the reaction Ru(C2H5)* + O* → Ru(CH3CH)* + OH* on Ru(10-11); r²SCAN+rVV10//rev-vdW-DF2 (remark: this method puts whole depositions too far uphill); surface reaction energy ΔE, each adsorbate in its own cell: 0.33 eV
the reaction Al(EtCp)* → Al* + (EtCp)* on Al-terminated RuAl(100); r²SCAN+rVV10//rev-vdW-DF2 (remark: this method puts whole depositions too far uphill); surface reaction energy ΔE, each adsorbate in its own cell: 0.05 eV